First-principles data

Formula, System, Theory, Remark, Result
free-standing (111) slab of polar orthorhombic (Pca21) HfO2 with 5 cation layers, "polar axis c, with 1 × (O²⁻ added on the positive face and O²⁻ taken off on the negative face) per 45 Å² cell", PBEsol on r2SCAN+rVV10 geometries, not checked against measurements; includes the effect of the field from its faces' net charge, "slab energy in excess of the bulk crystal divided by the total area of both surfaces 1.514 J/m2; energy measured from that of the bulk P21/c monoclinic structure 484.5 meV per cation; energy change ΔE on adding charges to the faces of the bare film, per pair (negative if exothermic) 0.516 eV"
free-standing (001) slab of tetragonal (P42/nmc) ZrO2 with 6 cation layers, "reference cell for hkl: 3.6 × 3.6 × 5.2 Å, adsorbate loading per face: 1 H2O per 26 Å²", r2SCAN on r2SCAN+rVV10 geometries, "not checked against measurements; the film left that phase as it relaxed, and what it became depends on the search", "slab energy in excess of the bulk crystal and free H2O at 0 K, divided by the total area of both surfaces 0.261 J/m2; E − E_ref (ref.: bulk monoclinic P21/c with isolated H2O at 0 K) 150.0 meV per cation"
a free-standing (100) film of 8 cation layers cut from tetragonal (P42/nmc) Hf0.5Zr0.5O2, "indexed on a 3.6 × 3.6 × 5.2 Å cell, Hf and Zr in alternate planes, at +1.5% biaxial strain, bare", PBEsol on r2SCAN+rVV10 geometries, "not checked against measurements; the film left that phase as it relaxed, and what it became depends on the search", "(E_slab − N·E_bulk)/(2A), with E_bulk at the same strain as the slab 1.204 J/m2; energy difference ΔE relative to the undeformed monoclinic (P21/c) bulk crystal 481.8 meV per cation; absolute electrostatic potential energy difference between the vacuum regions on either side of the slab 0.00 eV"